At the DD-PBE0 on r²SCAN geometries level, an Cu atom inserted into amorphous Y₂O₃ (charge 0, mean over cells' lowest sites) (remark: not checked against measurements; a learned potential made the glass; charge or spin leaves the guest in some cells; the glass settled further in some cells) shows a solution energy (against a free Cu atom) of -1.74 eV. At the r2SCAN level, F bound to a monovacancy in hexagonal titanium in P6₃/mmc, No. 194 (F next to 5 Ti, including the vacancy's formation, F taken from F2 gas) (remark: not checked against measurements) shows a solution energy (without zero-point energy) of -2.28 eV and a solution energy (with zero-point energy) of -2.25 eV. At the optB86b-vdW on r²SCAN geometries level, a Si_{N} center in trigonal diniobium nitride in P-31m, No. 162 (the lowest of the inequivalent sites, rich limits set by the pure elements or spontaneous vacancies, ignoring other compounds) (remark: not checked against measurements) shows a solution energy (Nb-rich, Si from bulk Si) of 1.63 eV and a solution energy (N-rich, Si from bulk Si) of 4.78 eV. At the RPBE on r²SCAN geometries level, Li on Si's site in TaSi2 in P6222 (rich limits set by the pure elements or spontaneous vacancies, ignoring other compounds) (remark: not checked against measurements) shows a solution energy (Ta-rich, Li from bulk Li) of 0.07 eV and a solution energy (Si-rich, Li from bulk Li) of 0.74 eV. According to r2SCAN, the V_Ru–P complex in cubic ruthenium aluminide in Pm-3m, No. 221 (P next to 7 Ru and 4 Al, one Al atom moved from its own site to a site of Ru, including the vacancy's formation, P taken from PH3 with release of H2, removed Ru referred to the pure element) (remark: not checked against measurements) has a solution energy (without zero-point energy) of -0.20 eV and a solution energy (with zero-point energy) of -0.39 eV. At the PBEsol on r²SCAN geometries level, a Si_{Ti} center in hexagonal titanium aluminum nitride (Ti₂AlN) in P6₃/mmc, No. 194 (remark: not checked against measurements) shows a solution energy (against bulk Si and bulk Ti) of 3.48 eV. According to r2SCAN, an Al atom inserted into amorphous W₃₆Si₁₄N₅₀ (relaxed from the largest voids, mean over sites) (remark: not checked against measurements; a learned potential made the glass; the glass settled further at some sites) has a solution energy (against bulk Al) of -1.26 eV. According to r²SCAN+rVV10, one CO2 molecule in normal-density amorphous SiO₂ generated by bond switching (at one cell's lowest site, centred 3.04 Å from the nearest atom of the undisturbed glass, closest contact C to O 3.04 Å) (remark: not checked against measurements; the glass is a bond-switching model) has a solution energy (from the free gas, negative if bound) of -0.54 eV and a zero-point correction to the solution energy of 0.02 eV. At the PBEsol on r²SCAN geometries level, an extra Co atom in hydrogenated amorphous silicon carbonitride (SiCN:H) with 39% H (charge +2, Fermi level at mid-gap, mean over cells' lowest sites) (remark: not checked against measurements; the glass is a bond-switching model; the glass settled further in some cells) shows a solution energy (against bulk Co) of 4.52 eV and a solution energy (against a free Co atom) of -1.30 eV. According to DD-PBE0 on r²SCAN geometries, an Ru atom inserted into amorphous La₂Si₂O₇ (charge +4, Fermi level at mid-gap, mean over cells' lowest sites) (remark: not checked against measurements; a learned potential made the glass) has a solution energy (against a free Ru atom) of -1.17 eV. At the PBEsol on r²SCAN geometries level, an extra Ga atom in ordinary-density amorphous SiO₂ built by bond switching (charge +2, Fermi level at mid-gap, mean over cells' lowest sites) (remark: not checked against measurements; the glass is a bond-switching model) shows a solution energy (against bulk Ga) of 3.99 eV and a solution energy (against a free Ga atom) of 0.92 eV. According to r2SCAN, an Rh atom inserted into amorphous Ru₅₀Zr₅₀ (relaxed from the largest voids, mean over sites) (remark: not checked against measurements; a learned potential made the glass) has a solution energy (against bulk Rh) of -0.73 eV and a solution energy at the easiest hop's saddle (against bulk Rh) of 0.32 eV. According to r2SCAN, a Ptᵢ center in cubic cobalt disilicide in Fm-3m, No. 225 (remark: not checked against measurements; it pushes an atom of Co off its site) has a solution energy (against bulk Pt) of -0.58 eV. According to r²SCAN+rVV10 on rescaled r²SCAN geometries, interstitial P in NiSi in Pnma (most stable site, P takes a site of Ni and pushes that atom out, P next to 3 Ni and 4 Si, host Ni displaced off the lattice sites, P taken from P2 gas) (remark: not checked against measurements) has a solution energy (without zero-point energy) of 1.66 eV and a solution energy (with zero-point energy from r2SCAN) of 1.70 eV. At the PBE0-D3(BJ) on r²SCAN+rVV10 geometries level, one Ar atom in amorphous SiCN:H dielectric whose H atomic fraction is 39% (represented by Si₃₆N₂₂C₂₈H₅₄) (at one cell's lowest site, centred 2.23 Å from the nearest atom of the undisturbed glass, closest contact Ar to H 2.72 Å) (remark: not checked against measurements; the glass is a bond-switching model) shows a solution energy (from the free gas, negative if bound) of -0.12 eV. At the r2SCAN level, a single La interstitial in H-free a-SiOC containing 9% C (charge +1, Fermi level at mid-gap, mean over cells' lowest sites) (remark: not checked against measurements; the glass is a bond-switching model) shows a solution energy (against bulk La) of -2.11 eV and a solution energy (against a free La atom) of -6.04 eV. At the PBEsol on r²SCAN geometries level, an extra Zn atom in amorphous SiO2 of low density (charge +1, Fermi level at mid-gap, mean over cells' lowest sites) (remark: not checked against measurements; the glass is a bond-switching model) shows a solution energy (against bulk Zn) of 2.51 eV and a solution energy (against a free Zn atom) of 0.93 eV. According to r²SCAN on r²SCAN+rVV10 geometries, one HCl molecule in amorphous SiO₂ with one OH group per six Si atoms (Si₃₆O₇₅H₆ model) (at one cell's lowest site, centred 3.1 Å from the nearest atom of the undisturbed glass, closest contact H to O 1.87 Å) (remark: not checked against measurements; the glass is a bond-switching model) has a solution energy (from the free gas, negative if bound) of -0.19 eV. At the RPBE on rescaled r²SCAN geometries level, the V_Mo–H complex in hexagonal molybdenum phosphide in P-6m2, No. 187 (H next to 2 Mo, including the vacancy's formation, H taken from H2 gas, removed Mo referred to the pure element) (remark: not checked against measurements) shows a solution energy (without zero-point energy) of 2.28 eV and a solution energy (with zero-point energy from r2SCAN) of 2.33 eV. According to PBE0-D3(BJ) on r²SCAN+rVV10 geometries, one N2 molecule in HfO₂ with an amorphous structure (at one cell's lowest site, centred 2.47 Å from the nearest atom of the undisturbed glass, closest contact N to O 2.50 Å) (remark: not checked against measurements; a learned potential made the glass; for the intact gas, which may also react with the glass) has a solution energy (from the free gas, negative if bound) of 0.60 eV. According to DD-PBE0 on r²SCAN geometries, an extra Y atom in amorphous SiO2 (charge +1, Fermi level at mid-gap, mean over cells' lowest sites) (remark: not checked against measurements; a learned potential made the glass) has a solution energy (against a free Y atom) of -5.68 eV. At the optB86b-vdW on r²SCAN geometries level, a W_{V} center in trigonal divanadium nitride in P-31m, No. 162 (remark: not checked against measurements) shows a solution energy (against bulk W and bulk V) of 1.27 eV. According to r²SCAN+rVV10, one NO molecule in organosilicate glass (SiCOH) with CH3/Si = 2/3 (Si₂₇C₁₈O₄₅H₅₄ model) (at one cell's lowest site, centred 2.6 Å from the nearest atom of the undisturbed glass, closest contact O to H 2.54 Å) (remark: not checked against measurements; the glass is a bond-switching model; the search can miss sites where the gas takes an electron or reacts) has a solution energy (from the free gas, negative if bound) of -0.26 eV and a zero-point correction to the solution energy of 0.03 eV. According to DD-PBE0 on r²SCAN geometries, Tl interstitial in hydrogenated amorphous silicon carbonitride (a-SiCN:H, 39 at.% H) (charge 0, mean over cells' lowest sites) (remark: not checked against measurements; the glass is a bond-switching model) has a solution energy (against a free Tl atom) of -0.33 eV.